Computed values

We ran rev-vdW-DF2 on ordered WSe₁.₅Te₀.₅ in P3m1 ((0001) plane strained biaxially by +3%) and found that its strain energy E_s is 23.22 meV atom⁻¹ and its mean biaxial stress (tension positive) is 5.503 GPa.

When ordered Sn₀.₅Ge₀.₅O₂ in Cmmm is calculated with PET-OMat-S (machine-learned potential), the mean atomic volume is 11.2 A^3/atom.

We ran PET-OMAD-S (machine-learned potential) on WSnS₄ in Imma ((001) plane strained biaxially by +1.5%) and found that its strain energy E_s is 2.360 meV atom⁻¹ and its mean biaxial stress (tension positive) is 1.192 GPa.

We ran r2SCAN+rVV10 on cubic double perovskite Pb₂ScSbO₆ and found that its computed band-gap energy is 3.17 eV.

When AlGaB₂N₄ in Cm ((100) plane strained biaxially by -3%) is calculated with r2SCAN meta-GGA, the longest center-to-vertex distance in the Ga coordination polyhedron is 1.893 angstrom and the ε_zz (z normal to the (100) plane) is 1.519 %.

We ran SevenNet-0+D3(BJ) (machine-learned potential) on rutile-type CaBr₂ in P4₂/mnm and found that its E − E(Pnnm) is 3.17 meV atom⁻¹.

When Y2O3 (Ia-3) is measured, the band gap is 5.6 eV (approximate). When A-type Y₂O₃ is calculated with HSE06@PBE, the computed band-gap energy is 5.90 eV.

When an isolated sheet of Sb is calculated with PBE+D3, the average in-plane Young's modulus Y_2D is 31.42 N/m.